Calculated properties

Task: estimate the mBEEF result for trigonal CaScAu2Pb2 [P-3m1].
Answer: density of states within about 0.2 eV of the Fermi energy 0.511 states/eV per atom

Task: estimate the mBEEF result for tetragonal Co2NiAl [P4/mmm] (-2% uniaxial strain along [110]).
Answer: density of states within about 0.2 eV of the Fermi energy 0.474 states/eV per atom, average v_F 3.082 10⁵ m/s, spin polarization ratio near the Fermi energy -54.18 %, maximum local spin moment 1.595 μ_B, energy relative to the unstrained structure 5.479 meV/atom and uniaxial stress (+ tensile, − compressive) -8.021 GPa

Q: What does TPSSh give for hexagonal Ca4N2ClI [P-6m2]?
A: The calculated energy gap is 3.14 eV.

Task: estimate the r²SCAN+D3(BJ) result for monoclinic GeSeS [P2/m] (on the lattice of SiSeS).
Answer: average nearest-neighbour interatomic distance 2.415 Å and avg. NN distance at the Ge site (6 neighbors) 2.436 Å

Task: estimate the optB88-vdW result for cubic ZrAgZn2 [Fm-3m].
Answer: frequency of the lowest Γ-point optical mode (negative values denote imaginary frequencies) 138.0 1/cm

Q: What does DFT-PBEsol give for HfPb3O8 [Immm]?
A: The highest Γ-point phonon frequency of the simulation cell is 681.2 1/cm.

Q: What does hybrid DFT (HSE06) give for tetragonal PdIn2 [I4/mcm] (remark: without LO-TO splitting)?
A: The highest Γ-point phonon frequency is 191 1/cm.

Task: estimate the DFT-PBEsol result for InZn2 [C2/m] (remark: without LO-TO splitting).
Answer: highest Γ-point phonon frequency 142 1/cm